Calculations on BaSnS3 (C2/m) with DFT-HSE06 yield a mean electron effective mass of 0.71 m_e.
Calculations on KTlCu$_{4}$Nb$_{2}$S$_{8}$ (No. 6) with DFT-r2SCAN yield a mean electron effective mass of 0.85 m_e.
With DFT-PBEsol, we obtain for ScY$_{2}$LuO$_{6}$ (No. 156) a mean electron effective mass of 1.19 m_e.
With SCAN, we obtain for SnSiO$_{4}$ (No. 20) a mean electron effective mass of 0.53 m_e.
Calculations on Ca2Sb2O7 (C2/m) with r2SCAN+D3(BJ) yield a mean electron effective mass of 0.49 m_e.
With DFT-PBEsol, we obtain for InGa$_{3}$AlN$_{5}$ (No. 160) a mean electron effective mass of 0.14 m_e.
Calculations on IrAsTe (Pmn21) with DFT-HSE06 yield a mean electron effective mass of 0.40 m_e.
With DFT-r2SCAN, we obtain for Ag2ZnSiSe3S (P1) a mean electron effective mass of 0.17 m_e.
With DFT-r2SCAN, we obtain for SrTa$_{2}$SO$_{5}$ (No. 8) (remark: doubtful) a mean electron effective mass of 1.99 m_e.
With MS0, we obtain for Ca$_{2}$AgAuO$_{4}$ (No. 12) a mean electron effective mass of 1.05 m_e.
Calculations on In$_{2}$Al$_{5}$P$_{7}$ (No. 119) with DFT-r2SCAN yield a mean electron effective mass of 0.38 m_e.
With DFT-r2SCAN, we obtain for GeSbO$_{2}$I (No. 107) a mean electron effective mass of 0.28 m_e.
Calculations on KIn$_{2}$TaSe$_{4}$ (No. 121) with DFT (LDA) yield a mean electron effective mass of 0.87 m_e.
Calculations on MgZn$_{2}$S$_{2}$Se (No. 119) with r2SCAN+D3(BJ) yield a mean electron effective mass of 0.20 m_e.
Calculations on CsRbOsO$_{4}$ (No. 82) with SCAN+rVV10 yield a mean electron effective mass of 3.17 m_e.
With HSE06+D3(BJ), we obtain for HfPt$_{2}$S$_{3}$Se$_{3}$ (No. 8) a mean electron effective mass of 0.41 m_e.
Calculations on AlGaS2Te (Cc) with r2SCAN+D4 yield a mean electron effective mass of 0.40 m_e.
Calculations on Cs$_{4}$KCuO$_{2}$Se (No. 123) with DFT (LDA) yield a mean electron effective mass of 0.44 m_e.
With DFT-r2SCAN, we obtain for CuAl$_{2}$PS$_{2}$ (No. 119) a mean electron effective mass of 0.41 m_e.
With SCAN+rVV10, we obtain for SrGe$_{2}$Br$_{3}$Cl$_{3}$ (No. 8) (remark: doubtful) a mean electron effective mass of 0.74 m_e.
With DFT-HSE06, we obtain for Ba$_{4}$MgSe$_{5}$ (No. 166) a mean electron effective mass of 0.43 m_e.
With r2SCAN+D3(BJ), we obtain for ZrGeS3Se (#36) a mean electron effective mass of 0.61 m_e.
With DFT-PBEsol, we obtain for Cd$_{2}$Zn$_{3}$S$_{4}$Se (No. 160) a mean electron effective mass of 0.13 m_e.
With mBEEF, we obtain for Rb$_{2}$HgSe (No. 225) (remark: doubtful) a mean electron effective mass of 0.44 m_e.